According to r2SCAN+rVV10, C$_{14}$H$_{18}$F$_6$N$_2$O$_2$ (P-1) has an energy spacing of the two uppermost valence bands of 0.14 eV.